| Crystal | Theory | Remark | Result |
|---|---|---|---|
| MoF5_ads on molybdenum (110) | rev-vdW-DF2 | some starts fell apart, so it may be short-lived | shortest bond from adsorbate Mo to surface Mo 2.65 angstrom; d(F_ads–Mo_surf), shortest 2.13 angstrom; largest Mo-F bond length inside the adsorbate 2.04 angstrom |
| Mo(NH3)Br4 adsorbate on the mixed molybdenum/nitrogen termination of beta-Mo2N(001) | rev-vdW-DF2 | - | shortest bond from adsorbate Mo to surface Mo 2.92 angstrom; d(Br_ads–Mo_surf), shortest 2.61 angstrom; largest Mo-Br bond length inside the adsorbate 2.64 angstrom; intramolecular Mo–N bond length of the adsorbed species 2.28 angstrom; intramolecular N–H bond length of the adsorbed species 1.02 angstrom |